Relaxed structures from a DFT study of the aqueous cleavage of the Si-O bond of Si(OH)3-OH by F⁻; 1 further explicit water

They can include metastable forms and fragments. Learned potentials proposed many of the starting structures.

The reactants' complex (1 F, 6 H, 5 O and 1 Si atoms, charge -1, singlet), relaxed in B3LYP-D4 in a continuum of water:
13
pbc="F F F"
O -1.653 -1.635 1.464
Si -0.826 -0.421 0.725
O -1.446 -0.112 -0.738
O 0.752 -0.848 0.677
O -1.07 0.916 1.656
F 0.01 0.984 -2.415
O 2.163 0.545 -1.138
H -1.568 -2.528 1.098
H -0.861 0.351 -1.448
H 1.343 -0.338 0.055
H -0.692 0.919 2.548
H 2.493 1.385 -0.788
H 1.355 0.783 -1.696

The products' complex (1 F, 6 H, 5 O and 1 Si atoms, charge -1, singlet), relaxed in B3LYP-D4 in a continuum of water:
13
pbc="F F F"
O -0.875 -1.901 -2.238
Si -0.792 -0.845 -0.964
O -0.329 -1.436 0.416
O 0.084 0.391 -1.597
O 1.348 1.944 0.257
F -2.325 -0.258 -0.837
O 0.909 0.049 2.148
H -1.28 -2.763 -2.066
H 1.209 1.345 1.038
H 0.543 0.99 -0.955
H 0.84 2.745 0.457
H 0.272 0.288 2.837
H 0.397 -0.547 1.501

An intermediate (1 F, 6 H, 5 O and 1 Si atoms, charge -1, singlet), relaxed in B3LYP-D4 in a continuum of water:
13
pbc="F F F"
O 0.576 -1.568 0.132
Si 0.718 0.108 0.185
O 0.17 1.047 -1.106
O 1.467 0.887 1.481
O -0.837 0.173 0.976
F 2.298 -0.026 -0.614
O -2.941 -0.858 -0.373
H 1.333 -1.988 -0.298
H 0.858 1.207 -1.767
H 2.413 1.031 1.331
H -1.088 1.067 1.248
H -2.808 -0.608 -1.299
H -2.158 -0.473 0.105
